DFT results

When trigonal Ag$_3$AuInNi$_6$Sn (P3m1, #156) is calculated with LAK (remark: doubtful: it includes the strain energy of another functional's geometry), the ΔH$_{mix}$ relative to Ni$_6$AuAg$_3$In$_2$ (P3m1) and Ni$_6$AuAg$_3$Sn$_2$ (P3m1) is -9.116 meV per atom.